Computed values

[MACE-MPA-0 (machine-learned potential)] orthorhombic SnGe2O4 [Pmc21]: lowest ω_opt(Γ) (< 0 if imaginary) = 50.33 cm-1